First-principles data

[DFT-r2SCAN] V3W2 (space group C2/m): absorption of a small sphere in water (400 to 700 nm) = 11 μm²/μm³, absorption of a small sphere in water (700 to 1350 nm) = 4.8 μm²/μm³
[DFT-r2SCAN] ScZrAs2 (space group I4_1/amd): volume = 20.3 Å³ per atom